Simulation summary

With PET-OMAD-S (machine-learned potential), we obtain for cubic ordered ZnTe0.75S0.25 in P-43m, #215 (biaxial ε_∥ = -0.8%, (001) plane) a total energy per atom referenced to zero strain of 0.688 meV atom⁻¹ and a mean in-plane stress σ_∥ (positive = tensile) of -0.549 GPa.

With SevenNet-0 (machine-learned potential), we obtain for monoclinic CoFe2MnB2 in Cm, #8 (biaxial ε_∥ = -1.6%, (001) plane) a total energy per atom referenced to zero strain of 4.961 meV atom⁻¹ and a mean in-plane stress σ_∥ (positive = tensile) of -5.764 GPa.

Calculations on tetragonal Al9CuAg2 in P4/mmm, #123 (biaxial ε_∥ = +0.8%, (001) plane) with PET-OMat-S (machine-learned potential) yield a total energy per atom referenced to zero strain of 0.568 meV atom⁻¹ and a mean in-plane stress σ_∥ (positive = tensile) of 0.700 GPa.

With DFT-PBE, we obtain for trigonal ordered Mg0.5Zn0.5O in P3m1, #156 (uniaxially strained by -3% along [0001]) a total energy per atom referenced to zero strain of 3.952 meV atom⁻¹ and a uniaxial stress (tension positive) of -2.952 GPa.

Calculations on orthorhombic ordered Si0.5Ge0.5 in Pmma, #51 (biaxial ε_∥ = +1%, (001) plane) with PET-OMat-S (machine-learned potential) yield a total energy per atom referenced to zero strain of 1.871 meV atom⁻¹ and a mean in-plane stress σ_∥ (positive = tensile) of 1.359 GPa.

Calculations on hexagonal Sc2MgC2 in P-6m2, #187 (biaxial ε_∥ = -0.5%, (0001) plane) with AM05 yield a total energy per atom referenced to zero strain of 0.661 meV atom⁻¹ and a mean in-plane stress σ_∥ (positive = tensile) of -1.262 GPa.

Calculations on Mg2SnGeO6 in R3 (+2% biaxial strain in the (11-20) plane) with rigid-ion Morse (force field) yield a total energy per atom referenced to zero strain of 9.276 meV atom⁻¹ and a mean in-plane stress σ_∥ (positive = tensile) of 6.924 GPa.

With MACE-MPA-0 (machine-learned potential), we obtain for MnP-type iron arsenide (biaxial ε_∥ = -1.6%, (001) plane) a total energy per atom referenced to zero strain of 5.855 meV atom⁻¹ and a mean in-plane stress σ_∥ (positive = tensile) of -4.682 GPa.